DFT results

RuSc₆Ge₂(101̄0) surface (P6̄2m), 6.2 Å slab by PBEsol -> E_surf 1.39 J/m^2
Cu2HfP2 (P-3m1), Sc substituting for Hf, 1 in 6 by r2SCAN -> mean density of states in a window of roughly ±0.4 eV centred on EF 0.126 states/eV per atom